At the DFT (r2SCAN) level, HfZr2IrAu2Al3 (space group Amm2) shows an interband ε2 (0.5 eV) of 36, an interband ε2 (0.75 eV) of 36, an interband ε2 (1 eV) of 30, an interband ε2 (1.25 eV) of 24, an interband ε2 (1.5 eV) of 27 and an interband ε2 (2 eV) of 20.
At the DFT (r2SCAN) level, BaPt2SnSb (space group P4/nmm) shows an interband ε2 (3 eV) of 6.9 and an interband ε2 (5 eV) of 8.0.
According to r²SCAN+U, GaCr2O6 (space group P4_2/mnm) has an interband ε2 (0.5 eV) of 17, an interband ε2 (0.75 eV) of 18, an interband ε2 (1 eV) of 17, an interband ε2 (1.25 eV) of 10, an interband ε2 (1.5 eV) of 7.7 and an interband ε2 (2 eV) of 2.3.
According to DFT (r2SCAN), ZrGeAs (space group Pnma) has an interband ε2 (3 eV) of 23 and an interband ε2 (5 eV) of 16.
According to DFT (r2SCAN), BaAl3Ge3 (space group Pm-3n) has an interband ε2 (3 eV) of 24 and an interband ε2 (5 eV) of 6.8.
At the DFT (r2SCAN) level, Mg3Ag2Au2 (space group C2/m) shows an interband ε2 (3 eV) of 4.3 and an interband ε2 (5 eV) of 3.2.
According to DFT (r2SCAN), Y6Rh2Ge (space group Immm) has an interband ε2 (0.5 eV) of 62, an interband ε2 (0.75 eV) of 42, an interband ε2 (1 eV) of 36, an interband ε2 (1.25 eV) of 26, an interband ε2 (1.5 eV) of 23 and an interband ε2 (2 eV) of 19.
According to DFT (r2SCAN), CaRh2Ga2 (space group P4/mbm) has an interband ε2 (3 eV) of 12 and an interband ε2 (5 eV) of 9.0.
At the DFT (r2SCAN) level, IrCu3Zn4 (space group Pmma) shows an interband ε2 (0.5 eV) of 112, an interband ε2 (0.75 eV) of 54, an interband ε2 (1 eV) of 36, an interband ε2 (1.25 eV) of 27, an interband ε2 (1.5 eV) of 19 and an interband ε2 (2 eV) of 13.
According to DFT (r2SCAN), V2MnRu (space group Fm-3m) has an interband ε2 (3 eV) of 19 and an interband ε2 (5 eV) of 10.
At the DFT (r2SCAN) level, Ag7Sb (space group Fm-3m) shows an interband ε2 (0.5 eV) of 103, an interband ε2 (0.75 eV) of 84, an interband ε2 (1 eV) of 66, an interband ε2 (1.25 eV) of 37, an interband ε2 (1.5 eV) of 16 and an interband ε2 (2 eV) of 9.3.
At the DFT (r2SCAN) level, Sc5Pd4In (space group P4/mmm) shows an interband ε2 (3 eV) of 6.5 and an interband ε2 (5 eV) of 14.
According to DFT (r2SCAN), Y2Ni3CuSn4 (space group P-4m2) has an interband ε2 (3 eV) of 13 and an interband ε2 (5 eV) of 9.2.
According to DFT (r2SCAN), Hf5Zr2N2 (space group C2/m) has an interband ε2 (3 eV) of 12 and an interband ε2 (5 eV) of 7.2.
At the DFT (r2SCAN) level, Ag2Sn2Bi (space group P4/mbm) shows an interband ε2 (0.5 eV) of 157, an interband ε2 (0.75 eV) of 121, an interband ε2 (1 eV) of 74, an interband ε2 (1.25 eV) of 58, an interband ε2 (1.5 eV) of 43 and an interband ε2 (2 eV) of 24.
At the DFT (r2SCAN) level, Zn12Al17 (space group I-43m) shows an interband ε2 (0.5 eV) of 347, an interband ε2 (0.75 eV) of 221, an interband ε2 (1 eV) of 127, an interband ε2 (1.25 eV) of 78, an interband ε2 (1.5 eV) of 48 and an interband ε2 (2 eV) of 25.
According to DFT (r2SCAN), TiPd2 (space group I4/mmm) has an interband ε2 (3 eV) of 28 and an interband ε2 (5 eV) of 8.3.
At the DFT (r2SCAN) level, YZrZn3 (space group Cmcm) shows an interband ε2 (3 eV) of 8.5 and an interband ε2 (5 eV) of 8.9.
According to DFT (r2SCAN), MgPd3 (space group Fm-3m) has an interband ε2 (3 eV) of 11 and an interband ε2 (5 eV) of 5.1.
According to DFT (r2SCAN), Hf2Pd3Cu (space group P4mm) has an interband ε2 (3 eV) of 13 and an interband ε2 (5 eV) of 13.
According to DFT (r2SCAN), TiRuC (space group P-62m) has an interband ε2 (3 eV) of 28 and an interband ε2 (5 eV) of 13.
At the DFT (r2SCAN) level, Cu5AuZn2 (space group Pbam) shows an interband ε2 (0.5 eV) of 120, an interband ε2 (0.75 eV) of 32, an interband ε2 (1 eV) of 14, an interband ε2 (1.25 eV) of 7.4, an interband ε2 (1.5 eV) of 4.6 and an interband ε2 (2 eV) of 4.5.
At the DFT (r2SCAN) level, Y5Si3 (space group P6_3/mcm) shows an interband ε2 (3 eV) of 12 and an interband ε2 (5 eV) of 8.5.
At the DFT (r2SCAN) level, CoPdAl2 (space group P4/mmm) shows an interband ε2 (3 eV) of 11 and an interband ε2 (5 eV) of 7.8.